Computed values

1. AlSb (aluminium antimonide) in P42/mnm, -1.5% uniaxial strain along [110], other dimensions held: DFT-r2SCAN mean NN distance 2.652 Å, min. Al–1NN distance 2.649 Å, d_max from Al to its first coordination shell 2.684 Å